* InGaS2Se (space group Cmc2_1, No. 36), free-standing 2D crystal, 2-layer stack: HSEsol theoretical bandgap 2.6 eV